Simulation summary

Within DFT (r2SCAN), MgWOs2 in No. 225 is found to have a magnetization M of 0.00 μB per atom.
TaV2H2 in P-6m2 was studied in DFT (r2SCAN), where its crystallographic density Dx equals 9.45 g/cm³, its decomposition energy ΔEd (compound minus competing phases) equals 103 meV atom⁻¹, its E_coh equals 4.51 eV/atom and its density of states at the Fermi level equals 0.46 per eV per atom.
LiFePO4 in No. 63 (element: Fe) was studied in PBEsol+U+V (U and V by linear response), where its largest atomic magnetic moment from PBEsol+U+V equals 3.44 μ_B.
AgAu2I3 in Cmc21 was studied in r2SCAN+rVV10, where its crystallographic density Dx equals 7.47 g/cm³, its decomposition energy ΔEd (compound minus competing phases) equals 58 meV atom⁻¹ and its E_coh equals 2.59 eV/atom.
Within r2SCAN+D4, C8H8S3 in No. 1 is found to have a calculated Eg of 2.94 eV.
EuGd2TlN in No. 123 was studied in DFT (r2SCAN), where its formation energy from the elements equals -0.95 eV/atom.
Within hybrid DFT (HSE06), K2Sc2GeTe5 in No. 160 is found to have a calculated minimum direct band gap of 2.03 eV.
HfCo2Ge2 in No. 139 was studied in DFT (PBE), where its rigidity modulus equals 73 GPa and its Young's modulus equals 192 GPa.
NiVO(PO4) in C2/c was studied in r2SCAN+U, where its maximum local moment m_max equals 1.72 μ_B, its net magnetization equals 0.53 T and its energy of the lowest non-ferromagnetic order relative to the ferromagnetic state equals 3.2 meV per magnetic atom.
AlTaO4 in No. 30 was studied in DFT (PBE), where its magnetization M equals 0.00 μB per atom.
IrF9 in No. 164 was studied in DFT (PBE), where its maximum local moment m_max equals 1.18 μ_B, its net magnetization equals 0.00 T and its energy of the lowest non-ferromagnetic order relative to the ferromagnetic state equals -2 meV per magnetic atom.
ordered Cs0.5Na0.5Co2As2 in No. 107 was studied in DFT (r2SCAN), where its magnetization M equals 0.00 μB per atom.
Within DFT (r2SCAN), RbTl3Br4 in No. 156 is found to have a calculated minimum direct band gap of 2.43 eV.
Within DFT (PBE), NbV in No. 227 is found to have a cell volume per atom of 15.9 Å3/atom.
Within DFT (r2SCAN), Be2SiON2 in P63mc is found to have a calculated Eg of 6.11 eV.
Within an optimally tuned hybrid, rock-salt NaF in Fm-3m is found to have a calculated Eg of 12.57 eV. In the lab, it shows a band gap of 11.6 eV (NaCl structure).
Cs2VO3 in No. 63 was studied in r2SCAN+U, where its crystallographic density Dx equals 4.44 g/cm³ and its decomposition energy ΔEd (compound minus competing phases) equals 66 meV atom⁻¹.
MgThO3 in No. 62 was studied in DFT (PBE), where its cell volume per atom equals 12.6 Å3/atom.
Within DFT (PBE), perovskite GdScO3 is found to have a formation energy from the elements of -3.49 eV/atom.
CaPt2Cd in No. 139 was studied in DFT (r2SCAN), where its formation energy from the elements equals -0.65 eV/atom.
YNi3 in No. 166 was studied in DFT (r2SCAN), where its K0 equals 144 GPa.
Within DFT (r2SCAN), Zr2Al3Si in P63/mmc is found to have a formation energy from the elements of -0.54 eV/atom.
Within r2SCAN+rVV10, Cs2SnBr2Cl4 in I4/mmm is found to have a formation energy from the elements of -1.74 eV/atom.
Ba2DyBiO6 in No. 225 was studied in DFT (PBE) (remark: 4f levels left out), where its calculated Eg equals 1.92 eV.